DFT results

Task: estimate the r²SCAN result for an In atom (bonded to 4 O and 1 H; to 5 O without the defect; 1.91 Å from the defect) at interstitial H (charge -1; as H on metal; nearest metals In at 1.8 Å, In at 1.9 Å, In at 3.0 Å, In at 3.4 Å and Zn at 3.7 Å) in amorphous In-Zn-O with In:Zn = 2:1 (remark: such values missed their lab check, which had only other elements; a learned potential made the glass; usually not the lowest form at this charge; includes a lasting rearrangement of the glass).
Answer: quadrupole coupling C_Q of ¹¹⁵In 99 MHz and field-gradient asymmetry η 0.72

Task: estimate the LAK on r2SCAN geometries result for an In atom (bonded to 6 O; 2.63 Å from the defect) at interstitial H (charge +1; as a hydroxyl; nearest metals Ga at 2.4 Å, In at 2.6 Å, Ga at 2.7 Å, In at 2.7 Å and Ga at 2.8 Å) in amorphous In-Ga-O with In:Ga = 2:1 (remark: such values missed their lab check, which had only other elements; a learned potential made the glass).
Answer: quadrupole coupling C_Q of ¹¹⁵In 176 MHz